Computed values

* O5SbTa [I4mm, tetragonal]: optB88-vdW (remark: doubtful) hole mass (harmonic mean over directions) 1.581 m_e
* BaHfO6PbSr [F-43m, cubic], constrained to the BaSrHfTiO6 lattice: GGA-PBEsol (remark: doubtful) hole mass (harmonic mean over directions) 0.607 m_e
* scandium aluminum indium oxide ScAlIn2O6 [R3, rhombohedral], ε_biax = +2.4% in the (10-10) plane: r²SCAN (remark: doubtful) hole mass (harmonic mean over directions) 2.749 m_e
* ordered Si2.5Ge0.5N4 [Cc, monoclinic]: GFN1-xTB (tight binding) hole mass (harmonic mean over directions) 2.430 m_e
* tin zinc oxide Sn7ZnO8 [Pmm2, orthorhombic]: DFT-LDA hole mass (harmonic mean over directions) 1.716 m_e
* scandium zinc aluminum oxide ScZnAlO4 [R3m, rhombohedral], ε_biax = -3.6% in the (0001) plane: GGA-PBEsol (remark: doubtful) hole mass (harmonic mean over directions) 1.793 m_e
* sodium manganese arsenide NaMnAs [P4/nmm, tetragonal], (110)-plane biaxial strain: +2.4%, cell clamped out of plane: GGA-PBEsol (remark: doubtful: the gap is so narrow that the bands may be inverted) hole mass (harmonic mean over directions) 0.377 m_e
* Li5BiO [F-43m], at 8 GPa: PBE+D3(BJ)+SOC (remark: doubtful: the gap is so narrow that the bands may be inverted) hole mass (harmonic mean over directions) 0.089 m_e
* O13Pb4Sb2Sn2 [Imm2, orthorhombic]: GGA-PBEsol hole mass (harmonic mean over directions) 2.952 m_e
* Ga2TeSe, sheet: GLLB-SC hole mass (harmonic mean over directions) 0.209 m_e
* ClLiNiO6 [P312, trigonal]: GGA-PBE (remark: doubtful) hole mass (harmonic mean over directions) 4.180 m_e
* potassium nickel chloride K2NiCl4 [P4/mmm, tetragonal]: GGA-PBEsol (remark: doubtful) hole mass (harmonic mean over directions) 5.198 m_e
* ScSbSe2Te [P2/m]: rev-vdW-DF2 hole mass (harmonic mean over directions) 0.274 m_e
* GeHfO8Zr2 [Amm2, orthorhombic]: LAK (remark: doubtful) hole mass (harmonic mean over directions) 1.759 m_e
* ordered LuIn0.5Ga0.5O3 [R3, rhombohedral]: GGA-PBEsol (remark: doubtful) hole mass (harmonic mean over directions) 3.103 m_e
* SrPbTi2O6 [P4/mmm]: DFT-LDA (remark: doubtful) hole mass (harmonic mean over directions) 1.367 m_e
* lead aluminum titanium oxide PbAl2TiO6 [P4/mmm, tetragonal]: revPBE hole mass (harmonic mean over directions) 2.304 m_e
* Sr2ZrHfO6 [I4/m]: GGA-PBEsol hole mass (harmonic mean over directions) 2.342 m_e
* NaBiSSe [I41md], -0.5% biaxial strain in the (110) plane: GGA-PBEsol hole mass (harmonic mean over directions) 0.129 m_e, energy relative to the unstrained cell 0.372 meV/atom, mean in-plane stress, positive in tension -0.369 GPa
* lithium lanthanum titanium oxide LiLaTi2O6 [P4/mmm, tetragonal]: GGA-PBEsol (remark: doubtful) hole mass (harmonic mean over directions) 1.221 m_e
* B2NP [Amm2, orthorhombic]: optB88-vdW hole mass (harmonic mean over directions) 0.503 m_e
* ordered NaCl0.8Br0.2 [R-3m, rhombohedral]: GGA-PBEsol hole mass (harmonic mean over directions) 1.171 m_e
* scandium lead niobium oxide ScPb2NbO6 [Amm2, orthorhombic]: GGA-PBE hole mass (harmonic mean over directions) 0.640 m_e
* ordered Si0.5Ge0.5 [P3m1, trigonal], ε_biax = +2% in the (10-10) plane: GGA-PBE (remark: doubtful: the gap is so narrow that the bands may be inverted) hole mass (harmonic mean over directions) 0.077 m_e
* NbO8ScTaY [P2, monoclinic], -2.4% axial strain in the [001] direction: GGA-PBEsol hole mass (harmonic mean over directions) 1.817 m_e, energy relative to the unstrained cell 4.787 meV/atom, uniaxial stress, positive in tension -5.107 GPa
* Li6S2ClI [P4/mmm]: PBE+D3(BJ) hole mass (harmonic mean over directions) 0.866 m_e
* ordered Rb0.5Li0.5TaO3 [Fm-3m, cubic], constrained to the CsLiTa2O6 lattice: GGA-PBE (remark: doubtful) hole mass (harmonic mean over directions) 1.554 m_e
* Sn3SSe5 [P3m1]: PBE+D3 hole mass (harmonic mean over directions) 0.545 m_e
* ordered Sr0.5Ca0.5TiO3 [Cmmm, orthorhombic], constrained to the SrCaZr2O6 lattice: PBE+U hole mass (harmonic mean over directions) 1.247 m_e
* yttrium orthoaluminate [R32, rhombohedral]: GGA-PBEsol (remark: doubtful) hole mass (harmonic mean over directions) 1.669 m_e
* beta-tridymite silica, ε_biax = +1.6% in the (10-10) plane: PBE+D3(BJ) (remark: doubtful) hole mass (harmonic mean over directions) 1.454 m_e
* K2NiF4-type MnO4Sr2, -1% axial strain in the [110] direction: GGA-PBEsol (remark: doubtful) hole mass (harmonic mean over directions) 3.073 m_e